Calculated properties

crystal; space group; case; theory; remark; result; experimental value
L12 AgCu3; -; -; hybrid DFT (HSE06); -; volume 13.5 Å³ per atom; -
orthorhombic Cr3MnW2; Amm2, No. 38; -; MACE-MPA-0 (machine-learned potential); without LO-TO splitting; highest zone-center phonon frequency 283 cm⁻¹; -
stibnite (Sb2S3); Pnma; -; rVV10; -; formation energy -0.40 eV per atom; formation enthalpy = -35.7 kcal/mol (291 K)
tetragonal PtSiSn2Sr; I4mm, No. 107; -; DFT (r2SCAN); -; "density of states within about 0.2 eV of the Fermi level 0.261 states/eV per atom; shear modulus (Hill average) 36.08 GPa; Young's modulus (Hill average) 93.83 GPa; elastic constant C11 121.2 GPa; elastic constant C12 47.79 GPa; elastic constant C13 60.60 GPa"; -
triclinic AsCdGe2P3Zn; P1, No. 1; -; DFT (r2SCAN); -; hole mass (harmonic mean over directions) 0.204 m_e; -
alpha-arsenic tritelluride; C2/m, No. 12; uniaxial strain ε = -1.5% along [001]; r²SCAN+D3(BJ); -; "energy relative to the unstrained cell 0.765 meV/atom; uniaxial stress, positive in tension -0.568 GPa"; -
LiSrCuF6; P312; -; mBEEF; -; volume 13.3 Å³ per atom; -
TiV3C2; P3m1; -; DFT (PBEsol); -; lowest optical phonon at the zone centre (negative if imaginary) -49.40 cm⁻¹; -